Computed values

BaLaAlSe4 [P21/m]; r2SCAN+rVV10 shifted to the HSE06 gap; refractive index at 589 nm (at 54° from c) 2.56; refractive index at 589 nm (along b) 2.58; refractive index at 589 nm (at 36° from a) 2.61
InSeF [C2/m]; HSE06; theoretical least direct gap 2.24 eV; theoretical band gap with spin-orbit coupling 1.86 eV